DFT results

## LiCrN2 (#33)
r2SCAN results
resistivity times mean free path along worst axis: 57.1 ×10⁻¹⁶ Ω m²
spin polarisation of current: 100 %

## CaPd4Zn8 (#139)
r2SCAN results
resistivity times mean free path along worst axis: 20.4 ×10⁻¹⁶ Ω m²

## Nb2MoRu5B2 (P4/mbm)
r2SCAN results
resistivity times mean free path along worst axis: 125 ×10⁻¹⁶ Ω m²

## Ti2O (#63)
r2SCAN results
resistivity times mean free path along worst axis: 35.3 ×10⁻¹⁶ Ω m²